DFT results

r²SCAN run on tetragonal LiAgB2S4 (I-4, tetragonal) finished: mean atomic volume = 15.5 A^3/atom
DFT-LDA run on tetragonal TiSiC2 (P-4m2, tetragonal), at 10 GPa finished: mean atomic volume = 10.9 A^3/atom
DFT-LDA run on orthorhombic TiPtSi (Pnma, orthorhombic) finished: mean atomic volume = 14.2 A^3/atom
HSE run on orthorhombic PbGe5Si2 (Pmm2, orthorhombic) finished: mean atomic volume = 24.0 A^3/atom